Calculated properties

[r²SCAN+rVV10] silicon dangling bond with two Si neighbors and one O neighbor, near the interface between Si(001) and HfO2, 0.4 Å into the Si from interface 1, the upper (001) face of Si against HfO2, total charge 0, reaction: Si• + HF → Si-F + H (remark: one path at one site in one model; the released atom ends up bonded, not free; an end point may not be fully relaxed; not checked against measurements): formation energy of the final state from the neutral dangling bond and gas-phase HF = -1.31 eV, total-energy change from separated reactants to separated products = -0.32 eV
[HISS] silicon dangling bond with three oxygen back bonds near the interface between SiO2 and the polar surfaces of 4H-SiC, 4.6 Å into the amorphous SiO2 from interface 1, the Si face, (0001), of 4H-SiC against SiO2, total charge 0, reaction: Si• + HF → Si-F + H (remark: one path at one site in one model; the released atom ends up bonded, not free; an end point may not be fully relaxed; not checked against measurements): formation energy of the final state from the neutral dangling bond and gas-phase HF = -3.58 eV, total-energy change from separated reactants to separated products = -1.09 eV
[HISS] near-interface Si dangling bond with three Si back-bonds at Al2O3/Si(001), 0.9 Å into the Si from interface 1, the upper (001) face of Si against Al2O3, total charge 0, reaction: Si• + HF → Si-F + H (remark: one path at one site in one model; the released atom ends up bonded, not free; not checked against measurements): formation energy of the final state from the neutral dangling bond and gas-phase HF = -0.07 eV, total-energy change from separated reactants to separated products = 0.54 eV
[r2SCAN] Si dangling bond, Si_3 backbonds, near the SiO2/Si0.75Ge0.25(001) interface with Si0.75Ge0.25 pseudomorphic to Si, 0.8 Å into the Si0.75Ge0.25 from interface 2, total charge 0, reaction: Si• + HF → Si-F + H (remark: one path at one site in one model; the released atom ends up bonded, not free; the products have a lower arrangement; not checked against measurements): formation energy of the final state from the neutral dangling bond and gas-phase HF = -0.51 eV
[HSE06] gallium dangling bond back-bonded to three nitrogen atoms near the interface of SiO2 on polar Al0.25Ga0.75N faces, 0.6 Å into the Al0.25Ga0.75N from interface 1, the metal face, (0001), of Al0.25Ga0.75N against SiO2, total charge 0, reaction: Ga• + HF → Ga-F + H (remark: one path at one site in one model; the released atom ends up bonded, not free; an end point may not be fully relaxed; the path dips below its end; not checked against measurements): formation energy of the final state from the neutral dangling bond and gas-phase HF = -1.46 eV
[HISS] a Ge dangling bond (backed by three Ge) near the interface of GeO2 on Ge(001), 1.5 Å into the Ge from interface 2, total charge 0, reaction: Ge• + HF → Ge-F + H (remark: one path at one site in one model; the released atom ends up bonded, not free; not checked against measurements): formation energy of the final state from the neutral dangling bond and gas-phase HF = 0.58 eV, total-energy change from separated reactants to separated products = 1.69 eV
[r2SCAN] germanium dangling bond with two Ge neighbors and one O neighbor, near the interface between Ge(001) and SiO2, 0.6 Å into the Ge from interface 1, total charge 0, reaction: Ge• + HF → Ge-F + H (remark: one path at one site in one model; the released atom ends up bonded, not free; not checked against measurements): formation energy of the final state from the neutral dangling bond and gas-phase HF = 0.20 eV, total-energy change from separated reactants to separated products = 0.96 eV
[r²SCAN+rVV10] silicon dangling bond back-bonded to three nitrogen atoms near the interface of Si3N4 on polar Al0.25Ga0.75N faces, 5.1 Å into the amorphous Si3N4 from interface 2, the N face, (000-1), of Al0.25Ga0.75N against Si3N4, total charge 0, reaction: Si• + HF → Si-F + H (remark: one path at one site in one model; not checked against measurements): formation energy of the final state from the neutral dangling bond and gas-phase HF = -0.86 eV, total-energy change from separated reactants to separated products = -0.79 eV